Simulation summary

InBPAs in #156 by PBE+SOC -> density of states within about 0.4 eV of the Fermi level 0.377 states/eV per atom